Relaxed structures from a DFT study of the reaction O-H* + Ti(OEt)4 → O-Ti(OEt)3* + EtOH (first ligand exchange) on α-cristobalite SiO2(101) with 4.9 single silanols per nm²

They can include metastable forms, forms that only their symmetry keeps from distorting, and reference structures, such as a clean host or a free molecule. Many lattices were held, and may come from another functional. Learned potentials proposed many of the starting structures, and made any amorphous part.

A slab (6 C, 30 H, 67 O, 32 Si and 1 Ti atoms), relaxed in r2SCAN+rVV10 with the first 40 atoms held:
136
Lattice="12.8567 0 0 -2.0524 12.6918 0 0 0 27.5" pbc="T T F"
H 7.08 2.814 6
H 3.353 5.987 6
H -0.375 9.16 6
H 8.755 12.333 6
H 1.73 0.184 6.474
H 10.859 3.357 6.474
H 7.132 6.53 6.474
H 3.405 9.703 6.474
O 5.86 1.102 7.332
O 2.133 4.275 7.332
O 11.262 7.448 7.332
O 7.535 10.621 7.332
Si 6.589 2.542 7.355
Si 2.862 5.715 7.355
Si -0.866 8.888 7.355
Si 8.264 12.061 7.355
Si 2.254 0.295 7.843
O 9.267 0.518 7.773
Si 11.383 3.467 7.843
O 5.539 3.691 7.773
Si 7.656 6.64 7.843
O 1.812 6.864 7.773
Si 3.929 9.813 7.843
O 10.941 10.037 7.773
O 0 2.816 7.898
O 9.129 5.989 7.898
O 5.402 9.162 7.898
O 1.675 12.335 7.898
Si 5.232 0.017 8.345
O 2.383 1.84 8.29
Si 1.505 3.19 8.345
O 11.512 5.013 8.29
Si 10.634 6.363 8.345
O 7.785 8.186 8.29
Si 6.907 9.536 8.345
O 4.058 11.358 8.29
O 7.806 2.577 8.414
O 4.078 5.75 8.414
O 0.351 8.923 8.414
O 9.481 12.096 8.414
Si 9.106 1.719 8.855
O 10.408 2.676 8.866
Si 5.379 4.892 8.851
O 6.681 5.85 8.865
Si 1.651 8.063 8.852
O 2.953 9.022 8.866
Si 10.78 11.238 8.853
O -0.774 12.193 8.867
O 5.224 0.678 9.816
O 1.532 3.83 9.825
O 10.664 7.003 9.824
O 6.916 10.185 9.824
O 5.196 4.31 10.346
O 1.468 7.46 10.34
O 10.571 10.661 10.348
O 8.922 1.148 10.358
O 0.078 2.158 11.232
O 9.203 5.338 11.235
O 5.466 8.526 11.24
O 1.744 11.712 11.248
Si 4.569 0.445 11.271
Si 0.86 3.579 11.265
Si 9.99 6.755 11.262
Si 6.258 9.939 11.273
O 3.56 1.648 11.642
O -0.166 4.786 11.591
O 8.97 7.962 11.592
O 5.24 11.138 11.64
Si 9.401 1.358 11.894
Si 5.668 4.537 11.878
Si 1.939 7.69 11.874
Si 11.071 10.859 11.877
O 10.873 0.75 12.147
O 7.137 3.919 12.142
O 3.412 7.082 12.144
O -0.315 10.237 12.086
O 5.805 6.107 12.232
O 2.058 9.259 12.21
O 9.514 2.924 12.276
O -1.667 12.425 12.262
O 5.772 0.491 12.351
Si 12.424 1.121 12.376
O 2.001 3.605 12.409
Si 8.682 4.303 12.377
O 11.145 6.773 12.396
Si 4.958 7.474 12.371
O 7.431 9.953 12.389
Si 1.231 10.639 12.359
Si -0.385 5.909 12.739
Si 8.748 9.083 12.741
Si 5.006 12.296 12.747
O 8.352 0.573 12.846
Si 3.34 2.775 12.795
O 4.608 3.785 12.834
O 0.883 6.91 12.826
O 10.025 10.074 12.839
O -0.196 1.811 13.836
O 8.91 5 13.838
O 5.188 8.137 13.842
O 1.488 11.269 13.808
H 0.709 1.77 14.181
O 3.013 2.135 14.24
H 9.821 4.965 14.166
O -0.726 5.19 14.162
H 6.104 8.153 14.155
O 8.405 8.353 14.159
O 4.618 11.655 14.195
H -0.344 4.317 14.313
H 8.726 7.449 14.274
H 6.598 2.2 14.429
H 4.863 10.752 14.439
H 3.692 1.641 14.757
H -1.065 12.161 14.864
H 2.954 7.737 15.015
H 5.548 3.209 15.435
Ti 2.297 11.544 15.436
C 6.352 2.468 15.459
H 1.404 8.415 15.554
H -0.391 9.897 15.637
O 4.798 0.625 15.681
H 10.463 11.362 15.718
C -1.395 11.791 15.838
H 7.233 2.934 15.909
C 2.363 8.011 15.891
O 3.385 10.208 16
H 6.767 0.525 16.295
C 5.944 1.249 16.258
C -0.426 10.742 16.339
H 2.163 7.105 16.471
O 0.873 11.288 16.485
H -1.453 12.632 16.533
C 3.109 9.023 16.735
H 4.071 8.612 17.064
H 5.693 1.53 17.288
H -0.735 10.352 17.316
H 2.53 9.288 17.629

A slab (6 C, 30 H, 67 O, 32 Si and 1 Ti atoms), relaxed in r2SCAN+rVV10 with the first 40 atoms held:
136
Lattice="12.8567 0 0 -2.0524 12.6918 0 0 0 27.5" pbc="T T F"
H 7.08 2.814 6
H 3.353 5.987 6
H -0.375 9.16 6
H 8.755 12.333 6
H 1.73 0.184 6.474
H 10.859 3.357 6.474
H 7.132 6.53 6.474
H 3.405 9.703 6.474
O 5.86 1.102 7.332
O 2.133 4.275 7.332
O 11.262 7.448 7.332
O 7.535 10.621 7.332
Si 6.589 2.542 7.355
Si 2.862 5.715 7.355
Si -0.866 8.888 7.355
Si 8.264 12.061 7.355
Si 2.254 0.295 7.843
O 9.267 0.518 7.773
Si 11.383 3.467 7.843
O 5.539 3.691 7.773
Si 7.656 6.64 7.843
O 1.812 6.864 7.773
Si 3.929 9.813 7.843
O 10.941 10.037 7.773
O 0 2.816 7.898
O 9.129 5.989 7.898
O 5.402 9.162 7.898
O 1.675 12.335 7.898
Si 5.232 0.017 8.345
O 2.383 1.84 8.29
Si 1.505 3.19 8.345
O 11.512 5.013 8.29
Si 10.634 6.363 8.345
O 7.785 8.186 8.29
Si 6.907 9.536 8.345
O 4.058 11.358 8.29
O 7.806 2.577 8.414
O 4.078 5.75 8.414
O 0.351 8.923 8.414
O 9.481 12.096 8.414
Si 9.11 1.722 8.85
Si 10.775 11.238 8.847
O 10.409 2.681 8.863
Si 5.378 4.891 8.852
O 6.68 5.848 8.865
Si 1.651 8.065 8.853
O 2.954 9.02 8.867
O -0.773 12.187 8.868
O 5.243 0.627 9.847
O 1.529 3.838 9.818
O 10.677 7.01 9.82
O 6.918 10.165 9.832
O 5.191 4.3 10.344
O 10.514 10.659 10.33
O 8.955 1.152 10.351
O 1.458 7.487 10.352
O 0.134 2.12 11.233
O 9.198 5.334 11.193
Si 9.992 6.745 11.249
Si 4.604 0.378 11.312
Si 0.878 3.56 11.261
O 5.451 8.523 11.265
Si 6.259 9.929 11.284
O 1.736 11.667 11.27
O -0.171 4.741 11.606
O 8.966 7.94 11.587
O 5.272 11.151 11.638
O 3.609 1.6 11.68
Si 11.04 10.824 11.849
Si 9.436 1.383 11.881
Si 5.675 4.523 11.874
Si 1.923 7.681 11.891
O -0.355 10.156 11.972
O 7.15 3.911 12.123
O 3.395 7.068 12.142
O 10.902 0.765 12.155
O 5.793 6.093 12.224
O 9.558 2.952 12.251
Si 8.693 4.308 12.348
O 2.024 9.241 12.302
Si 1.152 10.603 12.346
O -1.657 12.378 12.263
O 5.759 0.35 12.446
Si 12.463 1.092 12.38
O 2.044 3.607 12.374
O 11.14 6.74 12.391
Si 4.941 7.457 12.38
O 7.428 9.914 12.402
Si -0.395 5.875 12.742
Si 8.744 9.048 12.748
O 8.361 0.641 12.818
Si 3.359 2.757 12.792
O 4.636 3.755 12.845
O 0.873 6.876 12.829
O 10.013 10.048 12.83
Si 5.092 12.269 12.805
O -0.125 1.769 13.84
O 8.91 5.027 13.803
O 1.217 11.273 13.81
O 5.133 8.079 13.87
H 0.803 1.782 14.13
H 9.817 4.987 14.141
H 6.042 8.269 14.14
O 2.961 2.153 14.238
O -0.737 5.164 14.17
H 8.665 7.365 14.216
O 8.443 8.305 14.167
H -0.373 4.282 14.316
O 5.087 11.651 14.288
H 6.428 1.983 14.536
H 4.475 10.968 14.609
H 3.588 1.597 14.757
H 2.641 7.838 14.854
H -1.011 9.599 15.052
H -1.648 11.252 15.119
H 5.415 3.057 15.515
Ti 1.837 11.486 15.507
C 6.167 2.266 15.558
O 4.507 0.508 15.708
C -1.519 10.328 15.69
O 3.181 10.317 15.775
C 2.415 8.022 15.904
H 10.345 9.935 15.927
H 7.062 2.671 16.038
H 1.368 8.333 15.993
C 5.664 1.072 16.339
H 4.385 8.773 16.347
H 6.44 0.302 16.398
H 2.539 7.082 16.449
C 3.34 9.077 16.464
O 0.553 11.107 16.671
C -0.734 10.587 16.955
H 5.381 1.365 17.358
H 3.146 9.252 17.53
H -0.599 9.663 17.532
H -1.252 11.309 17.597

A slab (6 C, 30 H, 67 O, 32 Si and 1 Ti atoms), relaxed in r2SCAN+rVV10 with the first 40 atoms held:
136
Lattice="12.8567 0 0 -2.0524 12.6918 0 0 0 27.5" pbc="T T F"
H 7.08 2.814 6
H 3.353 5.987 6
H -0.375 9.16 6
H 8.755 12.333 6
H 1.73 0.184 6.474
H 10.859 3.357 6.474
H 7.132 6.53 6.474
H 3.405 9.703 6.474
O 5.86 1.102 7.332
O 2.133 4.275 7.332
O 11.262 7.448 7.332
O 7.535 10.621 7.332
Si 6.589 2.542 7.355
Si 2.862 5.715 7.355
Si -0.866 8.888 7.355
Si 8.264 12.061 7.355
Si 2.254 0.295 7.843
O 9.267 0.518 7.773
Si 11.383 3.467 7.843
O 5.539 3.691 7.773
Si 7.656 6.64 7.843
O 1.812 6.864 7.773
Si 3.929 9.813 7.843
O 10.941 10.037 7.773
O 0 2.816 7.898
O 9.129 5.989 7.898
O 5.402 9.162 7.898
O 1.675 12.335 7.898
Si 5.232 0.017 8.345
O 2.383 1.84 8.29
Si 1.505 3.19 8.345
O 11.512 5.013 8.29
Si 10.634 6.363 8.345
O 7.785 8.186 8.29
Si 6.907 9.536 8.345
O 4.058 11.358 8.29
O 7.806 2.577 8.414
O 4.078 5.75 8.414
O 0.351 8.923 8.414
O 9.481 12.096 8.414
Si 10.773 11.237 8.847
Si 9.11 1.721 8.851
O 10.409 2.68 8.864
Si 5.378 4.89 8.853
O 6.68 5.847 8.865
Si 1.65 8.065 8.854
O 2.954 9.019 8.867
O -0.773 12.185 8.868
O 5.255 0.643 9.84
O 1.527 3.84 9.817
O 10.682 7.01 9.82
O 6.919 10.164 9.833
O 5.192 4.296 10.345
O 10.503 10.66 10.331
O 8.954 1.15 10.352
O 1.454 7.488 10.352
O 0.147 2.109 11.232
O 9.22 5.32 11.194
O 1.772 11.642 11.213
Si 4.616 0.366 11.299
Si 0.888 3.551 11.263
Si 10.007 6.734 11.251
O 5.493 8.498 11.274
Si 6.282 9.915 11.293
O -0.163 4.728 11.62
O 8.979 7.928 11.594
O 3.601 1.565 11.688
O 5.281 11.12 11.667
Si 11.052 10.816 11.842
Si 9.443 1.369 11.881
Si 5.683 4.499 11.876
Si 1.934 7.672 11.889
O -0.338 10.151 11.927
O 10.912 0.75 12.141
O 7.163 3.896 12.11
O 3.408 7.059 12.115
O 5.796 6.067 12.243
O 9.567 2.937 12.26
Si 8.704 4.296 12.346
O 2.033 9.231 12.305
Si 1.169 10.599 12.298
O -1.646 12.367 12.267
O 5.768 0.339 12.435
Si 12.471 1.081 12.377
O 2.064 3.6 12.364
O 11.159 6.737 12.389
Si 4.952 7.437 12.378
O 7.462 9.913 12.402
O 8.374 0.62 12.821
Si 3.364 2.732 12.793
O 4.656 3.711 12.844
Si -0.381 5.869 12.75
O 0.892 6.864 12.833
Si 8.77 9.038 12.755
O 10.05 10.028 12.844
Si 5.095 12.258 12.813
O 1.22 11.314 13.739
O -0.127 1.762 13.837
O 8.913 5.021 13.799
O 5.121 8.06 13.871
H 0.798 1.776 14.134
H 9.817 4.979 14.145
O 2.94 2.144 14.237
O -0.73 5.169 14.182
H 8.658 7.345 14.205
H 6.026 8.238 14.162
O 8.471 8.294 14.175
H -0.365 4.289 14.338
O 5.062 11.662 14.308
H -0.388 9.008 14.639
H 4.421 10.999 14.615
H 6.289 1.883 14.654
H 3.525 1.569 14.783
H 10.978 8.56 15.472
Ti 1.72 11.431 15.479
H 5.31 2.977 15.648
C -0.879 8.978 15.616
H -1.558 11.026 15.551
C 6.04 2.164 15.681
H 3.393 8.276 15.679
O 4.329 0.453 15.823
O 3.083 10.296 15.765
H 6.949 2.538 16.16
C -0.986 10.365 16.214
H -0.312 8.312 16.272
C 3.384 9.07 16.431
H 5.511 9.405 16.389
O 0.296 10.946 16.433
H 6.264 0.185 16.497
C 5.507 0.977 16.451
C 4.728 9.174 17.114
H 2.586 8.864 17.155
H -1.498 10.336 17.181
H 5.239 1.264 17.474
H 4.974 8.224 17.596
H 4.72 9.958 17.875

A slab (6 C, 30 H, 67 O, 32 Si and 1 Ti atoms), relaxed in r2SCAN+rVV10 with the first 40 atoms held:
136
Lattice="12.8567 0 0 -2.0524 12.6918 0 0 0 27.5" pbc="T T F"
H 7.08 2.814 6
H 3.353 5.987 6
H -0.375 9.16 6
H 8.755 12.333 6
H 1.73 0.184 6.474
H 10.859 3.357 6.474
H 7.132 6.53 6.474
H 3.405 9.703 6.474
O 5.86 1.102 7.332
O 2.133 4.275 7.332
O 11.262 7.448 7.332
O 7.535 10.621 7.332
Si 6.589 2.542 7.355
Si 2.862 5.715 7.355
Si -0.866 8.888 7.355
Si 8.264 12.061 7.355
Si 2.254 0.294 7.843
O 9.266 0.518 7.774
Si 11.383 3.467 7.843
O 5.539 3.691 7.774
Si 7.656 6.64 7.843
O 1.812 6.864 7.774
Si 3.929 9.813 7.843
O 10.942 10.037 7.774
O 0 2.816 7.898
O 9.129 5.989 7.898
O 5.402 9.162 7.898
O 1.675 12.335 7.898
Si 5.232 0.017 8.345
O 2.383 1.84 8.29
Si 1.505 3.19 8.345
O 11.512 5.013 8.29
Si 10.634 6.363 8.345
O 7.785 8.186 8.29
Si 6.907 9.536 8.345
O 4.058 11.358 8.29
O 7.806 2.577 8.414
O 4.078 5.75 8.414
O 0.351 8.923 8.414
O 9.48 12.096 8.414
Si 10.774 11.238 8.848
Si 9.11 1.721 8.851
O 10.409 2.68 8.865
Si 5.378 4.891 8.853
O 6.68 5.848 8.866
Si 1.651 8.065 8.853
O 2.954 9.02 8.867
O -0.774 12.187 8.869
O 5.25 0.641 9.841
O 1.525 3.839 9.818
O 10.678 7.009 9.821
O 6.919 10.168 9.831
O 5.191 4.301 10.347
O 10.51 10.659 10.332
O 8.955 1.15 10.352
O 1.462 7.485 10.352
O 0.131 2.124 11.239
O 9.207 5.331 11.201
O 1.746 11.662 11.229
Si 4.605 0.378 11.3
Si 0.878 3.563 11.263
Si 9.998 6.744 11.252
O 5.476 8.511 11.265
Si 6.269 9.925 11.285
O -0.167 4.747 11.614
O 8.974 7.943 11.589
O 5.268 11.134 11.648
O 3.6 1.588 11.681
Si 11.047 10.825 11.846
Si 9.436 1.373 11.884
Si 5.677 4.514 11.878
Si 1.932 7.683 11.889
O -0.346 10.158 11.957
O 7.154 3.906 12.12
O 3.404 7.073 12.142
O 10.903 0.757 12.157
O 5.793 6.082 12.239
O 9.556 2.942 12.257
O 2.033 9.245 12.29
Si 1.164 10.608 12.314
O -1.651 12.379 12.259
O 5.757 0.346 12.436
Si 12.464 1.09 12.382
O 2.05 3.611 12.369
Si 8.696 4.303 12.352
O 11.147 6.747 12.393
Si 4.952 7.453 12.383
O 7.444 9.924 12.397
Si -0.388 5.884 12.748
Si 8.756 9.052 12.748
O 8.362 0.625 12.82
Si 3.356 2.749 12.791
O 4.642 3.735 12.845
O 0.881 6.883 12.832
O 10.03 10.047 12.842
Si 5.084 12.262 12.804
O -0.124 1.758 13.846
O 8.911 5.019 13.808
O 1.24 11.304 13.764
O 5.144 8.085 13.869
H 0.805 1.783 14.13
H 9.818 4.981 14.147
H 6.054 8.268 14.142
O 2.942 2.151 14.234
O -0.735 5.182 14.179
H 8.669 7.369 14.217
O 8.445 8.308 14.166
H -0.347 4.315 14.348
O 5.057 11.651 14.293
H 6.331 1.945 14.549
H 4.432 10.974 14.597
H 3.547 1.587 14.771
H 2.75 7.819 14.872
H -0.739 9.184 14.86
H -1.473 11.494 15.506
Ti 1.762 11.471 15.495
C 6.094 2.229 15.576
H 5.353 3.032 15.55
H 10.542 9.161 15.658
O 4.409 0.495 15.761
C -1.252 9.368 15.81
O 3.097 10.313 15.828
C 2.522 7.959 15.929
H 7.005 2.619 16.039
H 1.456 8.17 16.04
C -1.065 10.801 16.254
H 6.356 0.26 16.408
C 5.59 1.041 16.365
H 4.424 8.868 16.38
H 2.744 7.024 16.451
C 3.357 9.081 16.5
O 0.31 11.109 16.458
H -0.864 8.675 16.56
H -1.584 10.989 17.201
H 5.333 1.336 17.39
H 3.152 9.225 17.568

A slab (6 C, 30 H, 67 O, 32 Si and 1 Ti atoms), relaxed in r2SCAN+rVV10 with the first 40 atoms held:
136
Lattice="12.8567 0 0 -2.0524 12.6918 0 0 0 27.5" pbc="T T F"
H 7.08 2.814 6
H 3.353 5.987 6
H -0.375 9.16 6
H 8.755 12.333 6
H 1.73 0.184 6.474
H 10.859 3.357 6.474
H 7.132 6.53 6.474
H 3.405 9.703 6.474
O 5.86 1.102 7.332
O 2.133 4.275 7.332
O 11.262 7.448 7.332
O 7.535 10.621 7.332
Si 6.589 2.542 7.355
Si 2.862 5.715 7.355
Si -0.866 8.888 7.355
Si 8.264 12.061 7.355
Si 2.254 0.295 7.843
O 9.267 0.518 7.773
Si 11.383 3.467 7.843
O 5.539 3.691 7.773
Si 7.656 6.64 7.843
O 1.812 6.864 7.773
Si 3.929 9.813 7.843
O 10.941 10.037 7.773
O 0 2.816 7.898
O 9.129 5.989 7.898
O 5.402 9.162 7.898
O 1.675 12.335 7.898
Si 5.232 0.017 8.345
O 2.383 1.84 8.29
Si 1.505 3.19 8.345
O 11.512 5.013 8.29
Si 10.634 6.363 8.345
O 7.785 8.186 8.29
Si 6.907 9.536 8.345
O 4.058 11.358 8.29
O 7.806 2.577 8.414
O 4.078 5.75 8.414
O 0.351 8.923 8.414
O 9.481 12.096 8.414
Si 1.646 8.063 8.846
Si 10.781 11.239 8.848
Si 9.108 1.72 8.852
O 10.409 2.676 8.866
Si 5.378 4.893 8.857
O 6.682 5.847 8.866
O 2.954 9.015 8.869
O -0.773 12.194 8.866
O 5.254 0.685 9.813
O 1.547 3.829 9.824
O 10.649 6.998 9.829
O 6.932 10.14 9.844
O 1.398 7.464 10.324
O 10.583 10.662 10.342
O 8.938 1.135 10.353
O 5.185 4.343 10.366
O 0.115 2.137 11.221
O 1.822 11.639 11.175
Si 4.606 0.391 11.258
Si 0.893 3.557 11.268
O 9.232 5.328 11.273
Si 10.013 6.748 11.288
O 5.513 8.47 11.311
Si 6.314 9.875 11.308
O -0.135 4.752 11.617
O 3.571 1.56 11.658
O 9 7.951 11.651
O 5.292 11.084 11.658
Si 1.937 7.638 11.837
Si 9.444 1.344 11.879
Si 5.675 4.511 11.903
Si -1.734 10.857 11.856
O 3.404 6.986 11.977
O -0.263 10.215 12.024
O 10.915 0.73 12.125
O 7.151 3.889 12.101
O 2.106 9.199 12.222
O -1.599 12.418 12.248
O 9.539 2.906 12.266
Si 1.284 10.592 12.298
O 5.803 0.423 12.35
Si 12.467 1.098 12.364
O 2.046 3.562 12.401
Si 8.689 4.277 12.386
O 5.779 6.062 12.356
O 11.194 6.756 12.391
Si 4.904 7.42 12.394
O 7.481 9.909 12.427
Si 5.065 12.269 12.726
O 8.401 0.548 12.836
Si 3.362 2.704 12.796
O 4.651 3.685 12.845
Si -0.357 5.88 12.759
O 0.921 6.873 12.839
Si 8.833 9.087 12.802
O 10.091 10.101 12.838
O 1.55 11.278 13.725
O -0.163 1.779 13.83
O 8.831 4.919 13.873
O 5.019 8.043 13.887
H 0.747 1.744 14.164
O 3.014 2.059 14.237
H 9.729 5.077 14.193
O -0.684 5.172 14.188
O 4.687 11.623 14.192
H -0.386 4.261 14.301
O 8.736 8.447 14.284
H 4.375 8.674 14.25
H 8.131 7.71 14.41
H 5.181 10.859 14.514
H 6.195 1.833 14.602
H 3.66 1.472 14.697
H -0.584 10.895 15.313
Ti 2.506 11.407 15.275
O 4.902 0.52 15.517
C 5.979 1.446 15.608
O 3.474 9.851 15.607
H 2.776 7.917 15.726
H 6.878 0.924 15.955
H 1.648 0.596 16.076
H 4.742 3.12 16.181
C -0.273 11.154 16.334
C 3.07 8.73 16.404
O 1.144 11.136 16.386
C 5.626 2.586 16.539
H 6.459 3.294 16.583
H 5.085 8.027 16.708
H -1.899 12.525 16.653
C -0.808 12.512 16.732
H 2.186 9.006 16.991
H -0.643 10.371 17.007
C 4.205 8.29 17.301
H 5.426 2.217 17.547
H 1.526 0.062 17.759
H 3.905 7.413 17.881
H 4.474 9.088 17.998
